LDA gives cubic LiNbCoAl (F-43m) an electron band mass of 0.26 mₑ.

PET-OMAD-S (machine-learned potential) gives Li3PtPd8 (R-3m) a V/N of 16.5 Å^3/atom.

r²SCAN predicts that tetragonal LaAg4Al2 (I4/mmm) has a theoretical density of 7.690 g/cm^3, a mean nearest-neighbour distance of 2.788 Å, a lattice parameter a of 7.027 Å, a unit-cell parameter c of 5.460 Å and a mean distance between the silver site and the 9 closest atoms of 2.882 Å.

evGW@r2SCAN predicts that Mg2AgAlTe4 (I-42m) has a calculated electronic band gap of 3.30 eV.

PBEsol predicts that rhombohedral LaZrC2 (R-3m) has a calculated electronic band gap of 0.00 eV.

PBEsol gives BaTl2Se2O8 (R-3m) (remark: doubtful) a harmonic mean of the directional hole effective masses of 2.457 mₑ.

PBEsol gives tetragonal Cu2HgSnS4 (I-42m) (under an applied pressure of 8 GPa) a V/N of 19.1 Å^3/atom.

MS2 gives rhombohedral Hf3Si3N8 (R3) (biaxially strained by +1.5% in the (0001) plane) a harmonic mean of the directional hole effective masses of 1.973 mₑ, a strain-induced change in total energy of 4.111 meV/atom and a ⟨σ_∥⟩ (tension positive) of 4.080 GPa.

HSE06+D3 predicts that monoclinic SnGeSSe3 (P21/m) has a minimum first-shell coordination distance d_min of Ge of 2.417 Å and a distance from Ge to its farthest first-shell neighbor of 2.563 Å.

HSE06 predicts that cubic As4GeS8 (F-43m) (under an applied pressure of 4.5 GPa) has a lattice parameter a of 10.25 Å, a theoretical density of 3.877 g/cm^3, a mean nearest-neighbour distance of 2.314 Å, a minimum first-shell coordination distance d_min of As of 2.394 Å, a distance from As to its farthest first-shell neighbor of 2.688 Å and a relative volume variation of -8.143 %.

PBEsol predicts that Cu2InAlO4 (P2/m) has a harmonic mean of the directional hole effective masses of 1.147 mₑ, a Voigt–Reuss–Hill shear modulus of 54.74 GPa, a Young's modulus (Voigt–Reuss–Hill average) of 147.0 GPa, a Poisson's ratio (Voigt–Reuss–Hill average) of 0.342 and a longitudinal wave speed c_L in a polycrystal of 6.231 km/s.

B3LYP gives monoclinic CsTiSe2 (C2/c) a calculated electronic band gap of 2.14 eV.

PET-OMAD-S (machine-learned potential) gives orthorhombic Hf3Ir5 (Pbam) a Voigt–Reuss–Hill shear modulus of 106.4 GPa, a Young's modulus (Voigt–Reuss–Hill average) of 278.3 GPa, a Poisson's ratio (Voigt–Reuss–Hill average) of 0.308, a longitudinal wave speed c_L in a polycrystal of 4.449 km/s, a transverse wave speed c_T in a polycrystalline solid of 2.346 km/s and a θ_D from the mean sound velocity of 309.5 K.

r2SCAN+D3(BJ) predicts that demicheleite-(I) (bismuth sulfide iodide) has a harmonic mean of the directional hole effective masses of 1.008 mₑ.

r2SCAN+rVV10 gives trigonal Hf2ZrS4Te2 (P-3m1) a density of states within about 0.2 eV of the Fermi energy of 0.181 states/eV per atom.

rev-vdW-DF2 predicts that monoclinic Li2N2C2SO (Pm) has a lowest q = 0 optical phonon frequency ν_opt (minus sign if imaginary) of 80.84 cm^-1.

DD-r2SCANH predicts that monoclinic Ba2LaNbO6 (C2/m) has a calculated electronic band gap of 5.26 eV.

RPA@PBEsol gives cubic VRu3 (Pm-3m) (remark: doubtful: it includes the strain energy of another functional's geometry) a ΔE_f of -0.09 eV per atom.

r²SCAN predicts that monoclinic In2O3 (indium sesquioxide) (C2/m) (biaxially strained by +1.5% in the (001) plane) has a harmonic mean of the directional hole effective masses of 1.814 mₑ, a strain-induced change in total energy of 3.080 meV/atom and a ⟨σ_∥⟩ (tension positive) of 1.999 GPa.

r2SCAN+rVV10 gives trigonal Rh4NiAg5 (P3m1) (remark: doubtful: it includes the strain energy of another functional's geometry) a ΔE_f of 0.17 eV per atom.

PET-OMat-S (machine-learned potential) gives rhombohedral NaBiCl6 (R-3m) a lowest q = 0 optical phonon frequency ν_opt (minus sign if imaginary) of -66.27 cm^-1.

RPA@r2SCAN predicts that rhombohedral V3W2 (R-3m) has a ΔE_f of -0.05 eV per atom.

PET-OMat-S (machine-learned potential) gives trigonal PbMnCdF6 (P312) an incompressibility of 59 GPa.

PBEsol gives orthorhombic Ce2CoIr3B4C2 (C222) a ΔE_f of -0.57 eV per atom.